Computed values

crystal; symmetry; case; functional; remark; result
MoTi2C2Si; P-6m2; -; PBE; doubtful: the average over energy may be far from the value at the Fermi level itself, and can even change the other way; DOS near E_F (about ±0.4 eV) 0.432 states/eV per atom
CoSiTi; Pnma, No. 62; -; optB88-vdW; -; DOS near E_F (about ±0.4 eV) 0.810 states/eV per atom
ordered W0.25Mo0.75N; P63mc, No. 186; -; LDA; -; DOS near E_F (about ±0.4 eV) 0.395 states/eV per atom
Co9NbTaTi; Amm2, No. 38; -4.5% uniaxial deformation along [001], cell otherwise fixed; PBE; doubtful: the average over energy may be far from the value at the Fermi level itself, and can even change the other way; DOS near E_F (about ±0.4 eV) 1.142 states/eV per atom
Mo3NbS8; Pmm2, No. 25; (010) in-plane biaxial strain of +2.4%; LDA; -; "DOS near E_F (about ±0.4 eV) 0.231 states/eV per atom; total energy per atom referenced to zero strain 16.52 meV/atom; half-trace of the in-plane stress tensor (compression negative) 6.287 GPa"
cubic pyrochlore Cd2O7Re2; -; -; PBEsol; -; "DOS near E_F (about ±0.4 eV) 0.594 states/eV per atom; spin polarization around the Fermi energy -4.33 %; maximum site-projected spin moment 0.340 Bohr magnetons"
C2Fe3Ge; P63/mmc, No. 194; at the lattice parameters of Ti3C2Ge; PBEsol; -; "DOS near E_F (about ±0.4 eV) 0.852 states/eV per atom; spin polarization around the Fermi energy -34.94 %; maximum site-projected spin moment 1.774 Bohr magnetons"
ordered W0.75Mo0.25; P-1, No. 2; -; SCAN; -; DOS near E_F (about ±0.4 eV) 0.476 states/eV per atom
Nb2Ru9Ta; Cmmm, No. 65; (100) in-plane biaxial strain of +1.6%; PBEsol; -; "DOS near E_F (about ±0.4 eV) 1.153 states/eV per atom; total energy per atom referenced to zero strain 12.13 meV/atom; half-trace of the in-plane stress tensor (compression negative) 8.680 GPa"
MoN2Ti; P-6m2, No. 187; P-6m2-type order, 12% pairs of dissimilar atoms; PBE; -; DOS near E_F (about ±0.4 eV) 0.441 states/eV per atom
Mo2ReS8W; Pmm2, No. 25; +3% [100] uniaxial strain; PBE+D3(BJ); -; DOS near E_F (about ±0.4 eV) 0.261 states/eV per atom
BaSr2Nb3O9; P4/mmm; -2.25% biaxial strain in the (001) plane; rev-vdW-DF2; doubtful; "DOS near E_F (about ±0.4 eV) 0.235 states/eV per atom; total energy per atom referenced to zero strain 17.11 meV/atom"
SrSiSb; R3; at 1 GPa; PBE; -; DOS near E_F (about ±0.4 eV) 0.427 states/eV per atom
MoReS8Ta2; Cm, No. 8; (100) in-plane biaxial strain of +2.4%; r²SCAN+D3(BJ); doubtful; DOS near E_F (about ±0.4 eV) 0.222 states/eV per atom
Fe2AsSb; Amm2; +2% biaxial strain in the (001) plane; PBEsol; -; "DOS near E_F (about ±0.4 eV) 1.006 states/eV per atom; spin polarization around the Fermi energy -39.97 %; maximum site-projected spin moment 1.372 Bohr magnetons; total energy per atom referenced to zero strain 8.295 meV/atom; half-trace of the in-plane stress tensor (compression negative) 4.218 GPa"
Pd2TeSe3; P21; -; LDA; -; DOS near E_F (about ±0.4 eV) 0.563 states/eV per atom
Sn2Si4CGe5; Cm; at 4 GPa; PBE; -; DOS near E_F (about ±0.4 eV) 0.133 states/eV per atom
Ge2Se8SnZr; Pmm2, No. 25; -; r²SCAN; -; DOS near E_F (about ±0.4 eV) 0.389 states/eV per atom
thallium monoselenide (TlSe); I4/mcm, No. 140; -; PBE; doubtful; DOS near E_F (about ±0.4 eV) 0.250 states/eV per atom
WMo3; C2/m; Immm order; PBEsol; -; "DOS near E_F (about ±0.4 eV) 0.607 states/eV per atom; configurational energy (P2/m ordering taken as zero) -2.247 meV/atom"
Al3As8B5; Pm, No. 6; at 6 GPa; PBE+D3(BJ); -; DOS near E_F (about ±0.4 eV) 0.220 states/eV per atom
CuO6Pb2Tl2; I4/mmm, No. 139; at 2.5 GPa; LDA; -; DOS near E_F (about ±0.4 eV) 0.100 states/eV per atom
HfVO4; P21/c; -; WC; doubtful: the average over energy may be far from the value at the Fermi level itself, and can even change the other way; DOS near E_F (about ±0.4 eV) 0.411 states/eV per atom
ordered Hf0.75Ti0.25Te2; P2/m, No. 10; (001) in-plane biaxial strain of +1.5%; PBE+D3(BJ); -; "DOS near E_F (about ±0.4 eV) 0.327 states/eV per atom; total energy per atom referenced to zero strain 3.463 meV/atom; half-trace of the in-plane stress tensor (compression negative) 1.343 GPa"